We ran PET-OMAD-S (machine-learned potential) on Be₂Zn₅S₇ [R3m] and found that its formation enthalpy is -0.9 eV/atom. When Cs₂TcFCl₅ [I4mm] is calculated with DFT (PBEsol), the softest optical mode frequency at q = 0 (negative if unstable) is 17.93 cm-1. When CdHg4Se5 [I-4] is calculated with DFT-LDA (remark: doubtful: it includes the strain energy of another functional's geometry), the formation enthalpy is -0.2 eV/atom. We ran DFT (PBEsol) on Hf₂ZrSiS₈ [P4̄2m] and found that its formation enthalpy is -1.2 eV/atom. When Li₂CdSiS₃Te [Cm] is calculated with B3LYP, the theoretical electronic band gap is 3.0 eV. We ran revTPSS on NbRhAu [I4mm] and found that its density of states within about 0.2 eV of the Fermi energy is 0.655 states/eV per atom and its average vF is 3.393 10⁵ m/s. When Ti3Mo2C2N3 [R3m] (at 8 GPa) is calculated with rSCAN, the theoretical electronic band gap is 0.0 eV. When Na₆Si₂O₇ [P2/c] is calculated with evGW0@r2SCAN, the theoretical electronic band gap is 6.5 eV. We ran rev-vdW-DF2 on LiBiO₂ [P2₁/m] and found that its bulk modulus K is 46 GPa. We ran r2SCAN meta-GGA on CrPt3 [I4/mmm] (on the lattice of CrAu3) and found that its magnetic moment is 0.8 μB per atom. Measurements on unstrained CrPt3 (Cu3Au type, Pm-3m) find a saturation moment per atom of 0.545 μB (0 K, ordered state). We ran HSE06 hybrid DFT on Hf4FeCuP2 [Pm] (+3% uniaxial strain along [001]) and found that its theoretical electronic band gap is 0.0 eV. When NiAs-type BaO [P6₃/mmc] is calculated with DFT (PBEsol), the absorption edge at α = 10 μm⁻¹ is 3.696 eV, the R at 589 nm is 16.11 %, the index of refraction n for 589 nm light is 2.341, the imaginary refractive index (589 nm) is 0.000 and the index of refraction n for 193 nm light is 2.445. When BaO (Fm-3m) is measured, the refractive index is 1.98 (at 589.3 nm, 293 K).